Simulation summary

With r2SCAN+rVV10, we obtain for B2AsP [Pna21] a modulus of rigidity of 156 GPa and a Young modulus of 353 GPa.
Calculations on Au2Ti7N6 [P-3m1] with r²SCAN yield a modulus of rigidity of 109 GPa and a Young modulus of 283 GPa.
With r2SCAN+U, we obtain for La16Ni7VO24F16 [P1] a modulus of rigidity of 45 GPa and a Young modulus of 119 GPa.
With r²SCAN, we obtain for Mg3BeTe4 [I-42m] a modulus of rigidity of 18 GPa and a Young modulus of 47 GPa.
Calculations on IrSi2 [C2/m] with PBEsol yield a modulus of rigidity of 64 GPa and a Young modulus of 174 GPa.
Calculations on ThSn$_{2}$O$_{4}$ [I4/mmm] with r2SCAN+rVV10 yield a modulus of rigidity of 44 GPa and a Young modulus of 106 GPa.
With r²SCAN, we obtain for YCrF$_{6}$ [R-3] a modulus of rigidity of 22 GPa and a Young modulus of 39 GPa.
Calculations on RbSr$_{2}$GdSn$_{12}$O$_{16}$ [P3] with r²SCAN yield a modulus of rigidity of 19 GPa and a Young modulus of 48 GPa.
With r²SCAN, we obtain for WGeSi [P4/nmm] a modulus of rigidity of 149 GPa and a Young modulus of 358 GPa.
Calculations on KLa$_{4}$Te$_{5}$ [R-3m] with r2SCAN+rVV10 yield a modulus of rigidity of 21 GPa and a Young modulus of 54 GPa.
Calculations on Co2TaAl [P63/mmc] with r²SCAN yield a modulus of rigidity of 109 GPa and a Young modulus of 273 GPa.
Calculations on Pt$_{3}$Ag$_{2}$Au$_{4}$ [P-3m1] with r2SCAN+rVV10 yield a modulus of rigidity of 39 GPa and a Young modulus of 110 GPa.
With r²SCAN, we obtain for K$_{5}$Mo$_{4}$SbO$_{16}$ [P-1] a modulus of rigidity of 14 GPa and a Young modulus of 37 GPa.
Calculations on FeSc4V3O16 [P-4m2] with r2SCAN+U yield a modulus of rigidity of 51 GPa and a Young modulus of 137 GPa.
With r²SCAN, we obtain for NaSiAsTe [Pca2$_{1}$] a modulus of rigidity of 10 GPa and a Young modulus of 26 GPa.
Calculations on NbNF [P4/mmm] with r2SCAN+rVV10 yield a modulus of rigidity of 124 GPa and a Young modulus of 318 GPa.